compound	symmetry	functional	result
Y3MnIn3Ge2	P-62m, hexagonal	r2SCAN + SOC	orbital moment μ$_L$ of Y for spins parallel to the c axis -0.003 Bohr magnetons; orbital moment μ$_L$ of Mn for spins parallel to the c axis 0.004 Bohr magnetons; Y orbital moment for magnetization along the a axis 0.001 Bohr magnetons; Mn orbital moment for magnetization along the a axis 0.014 Bohr magnetons
CrF$_6$In$_2$	P$\bar{1}$, triclinic	r2SCAN + SOC	local orbital moment on Cr with [1 −0.38 0.38] as the spin quantisation axis -0.035 Bohr magnetons; local orbital moment on Cr with [−0.05 0.85 1] as the spin quantisation axis -0.013 Bohr magnetons
AlNb$_6$V	Cmmm, orthorhombic	r2SCAN + SOC	V orbital magnetic moment (spin quantization axis along b) -0.041 Bohr magnetons; V orbital moment for magnetization along the a axis -0.044 Bohr magnetons
Nb$_2$NiPt$_9$	P4/mmm, tetragonal	r2SCAN + SOC	Ni orbital magnetic moment (spin quantization axis along b) 0.066 Bohr magnetons; Ni orbital moment for magnetization along the a axis 0.052 Bohr magnetons
MnNNi$_2$Pd	P4/mmm, tetragonal	r2SCAN + SOC	orbital moment μ$_L$ of Mn for spins parallel to the c axis 0.011 Bohr magnetons; orbital moment μ$_L$ of Pd for spins parallel to the c axis 0.028 Bohr magnetons; Mn orbital moment for magnetization along the a axis 0.006 Bohr magnetons
Au$_2$CuMn	P4/mmm, tetragonal	r2SCAN + SOC	orbital moment μ$_L$ of Mn for spins parallel to the c axis 0.014 Bohr magnetons; Mn orbital moment for magnetization along the a axis -0.006 Bohr magnetons
AsMnPt$_5$	P4/mmm, tetragonal	r2SCAN + SOC	orbital moment μ$_L$ of Mn for spins parallel to the c axis 0.026 Bohr magnetons; orbital moment μ$_L$ of As for spins parallel to the c axis 0.000 Bohr magnetons; Mn orbital moment for magnetization along the a axis 0.028 Bohr magnetons; As orbital moment for magnetization along the a axis -0.004 Bohr magnetons
BaMnSe$_3$Zn	Cmcm, orthorhombic	r2SCAN + SOC	Mn orbital moment for magnetization along the a axis 0.012 Bohr magnetons; Mn orbital magnetic moment (spin quantization axis along b) 0.012 Bohr magnetons
Ruddlesden-Popper F$_7$K$_3$Mn$_2$	-	r2SCAN + SOC	orbital moment μ$_L$ of Mn for spins parallel to the c axis 0.002 Bohr magnetons; Mn orbital moment for magnetization along [1 $\bar{1}$ 0] 0.002 Bohr magnetons
FeIr$_9$V$_2$	P4/mmm, tetragonal	r2SCAN + SOC	V orbital moment for magnetization along the a axis 0.015 Bohr magnetons; orbital moment μ$_L$ of Fe for spins parallel to the c axis 0.089 Bohr magnetons
Se$_8$Ti$_5$Tl	C2/m, monoclinic	r2SCAN + SOC	local orbital moment on Tl with [1 0 0.64] as the spin quantisation axis -0.006 Bohr magnetons; Tl orbital magnetic moment (spin quantization axis along b) -0.009 Bohr magnetons
TlCuVCl5	C2/c	r2SCAN + SOC	local orbital moment on Cu with [1 0 0.47] as the spin quantisation axis 0.022 Bohr magnetons; local orbital moment on V with [1 0 0.47] as the spin quantisation axis -0.036 Bohr magnetons
NiAs-type MnTe	-	r2SCAN + SOC	orbital moment μ$_L$ of Mn for spins parallel to the c axis 0.029 Bohr magnetons; Mn orbital moment for magnetization along the a axis 0.030 Bohr magnetons
LiFeW2O8	C2/c	r2SCAN + SOC	local orbital moment on Fe with [0.72 0.05 1] as the spin quantisation axis 0.015 Bohr magnetons; local orbital moment on Fe with [−0.12 1 0.05] as the spin quantisation axis 0.014 Bohr magnetons
AgAu$_2$V	P4/mmm, tetragonal	r2SCAN + SOC	orbital moment μ$_L$ of V for spins parallel to the c axis 0.019 Bohr magnetons; V orbital moment for magnetization along the a axis 0.021 Bohr magnetons
CrIr$_2$Si	I4/mmm, tetragonal	r2SCAN + SOC	orbital moment μ$_L$ of Si for spins parallel to the c axis 0.001 Bohr magnetons; Si orbital moment for magnetization along the a axis 0.002 Bohr magnetons
ScZrFe	C2/m	r2SCAN + SOC	Sc orbital magnetic moment (spin quantization axis along b) 0.003 Bohr magnetons; Fe orbital magnetic moment (spin quantization axis along b) 0.044 Bohr magnetons; local orbital moment on Sc with [1 0 0.39] as the spin quantisation axis 0.002 Bohr magnetons; local orbital moment on Zr with [1 0 0.39] as the spin quantisation axis -0.013 Bohr magnetons; local orbital moment on Fe with [1 0 0.39] as the spin quantisation axis 0.042 Bohr magnetons
MnNi$_2$Zr$_2$	Immm, orthorhombic	r2SCAN + SOC	orbital moment μ$_L$ of Zr for spins parallel to the c axis -0.007 Bohr magnetons; orbital moment μ$_L$ of Mn for spins parallel to the c axis 0.012 Bohr magnetons; Mn orbital magnetic moment (spin quantization axis along b) 0.011 Bohr magnetons
CCrGaNb	P$\bar{3}$m1, trigonal	r2SCAN + SOC	orbital moment μ$_L$ of Cr for spins parallel to the c axis -0.012 Bohr magnetons
CsK2CoO2	I4/mmm	r2SCAN + SOC	orbital moment μ$_L$ of Co for spins parallel to the c axis 0.015 Bohr magnetons; orbital moment μ$_L$ of O for spins parallel to the c axis -0.001 Bohr magnetons; O orbital moment for magnetization along [110] 0.002 Bohr magnetons
Mn$_4$TiV$_5$	P4/mmm, tetragonal	r2SCAN + SOC	Ti orbital moment for magnetization along the a axis -0.006 Bohr magnetons
WMnP2	P63/mmc	r2SCAN + SOC	orbital moment μ$_L$ of Mn for spins parallel to the c axis 0.096 Bohr magnetons; orbital moment μ$_L$ of P for spins parallel to the c axis 0.002 Bohr magnetons; Mn orbital moment for magnetization along the a axis 0.044 Bohr magnetons; P orbital moment for magnetization along the a axis 0.002 Bohr magnetons
CrGaRh$_6$	P4/mmm, tetragonal	r2SCAN + SOC	orbital moment μ$_L$ of Cr for spins parallel to the c axis 0.025 Bohr magnetons; Cr orbital moment for magnetization along the a axis 0.014 Bohr magnetons
matlockite-type ClGdO	-	r2SCAN + SOC	orbital moment μ$_L$ of Gd for spins parallel to the c axis 0.017 Bohr magnetons; Gd orbital moment for magnetization along the a axis 0.015 Bohr magnetons